| Crystal | Symmetry | Case | Method | Result | experiment |
|---|---|---|---|---|---|
| Mg3SeTe2 | Imm2 | - | HSE06@PBE | calculated minimum direct energy gap 2.971 eV | - |
| hexagonal GePt3Si2Ti3 | #174 | with the lattice vectors of Ti3Co3GeSi2 | PBE | DOS within ~0.2 eV of EF 0.567 states/eV per atom | - |
| KYTi2O6 | Amm2 | - | SCAN | calculated band-gap energy 2.61 eV | - |
| rhombohedral AgBi2LiO6 | #146 | - | MACE-MPA-0 (machine-learned potential) | bulk modulus B 86 GPa | - |
| WMoAl10 | P312 | -1% biaxial strain in the (0001) plane | EAM (force field) | elastic strain energy 1.519 meV per atom; average in-plane normal stress (+ tensile, − compressive) -1.501 GPa | - |
| tetragonal Ge2LaMn2 | #139 | applied [001]–[100] shear of +2.25% | PBE | net spin moment 0.81 μB per atom | unstrained Ge2LaMn2 (ThCr2Si2 type, I4/mmm): saturation moment per atom 0.6 μB (powder, 4.2 K, at 20 kOe, Faraday method) |
| trigonal Hf2Se6Zr | #162 | at p = 1.5 GPa | PBE+D3(BJ) | ΔV/V0 -3.781 % | - |
| zinc-blende GaN | #216 | +2.4% (110) biaxial strain, out-of-plane dimension fixed | PET-OMat-S (machine-learned potential) | elastic strain energy 16.69 meV per atom; average in-plane normal stress (+ tensile, − compressive) 8.953 GPa | - |
| SSe3SnTi | - | sheet, +3% uniaxial strain along the shortest lattice vector, other dimensions fixed | PBEsol | calculated band-gap energy 0.00 eV | - |
| monoclinic Cd13Fe | #12 | - | PBEsol | mass density 9.025 g/cc; avg. NN distance rNN 2.857 Å; unit cell dimension a 11.77 Å; cell length b 8.488 Å; lattice constant c 5.701 Å; cell angle beta (conventional cell) 101.4 deg | - |
| rhombohedral Ga3InO6 | #146 | +1% isotropic strain within the (0001) plane | PBEsol | V/N 10.6 Å³ per atom | - |
| rhombohedral Cd2O6SnTi | #146 | +0.8% isotropic strain within the (0001) plane | r2SCAN | strain component in the direction normal to (0001) -0.845 % | - |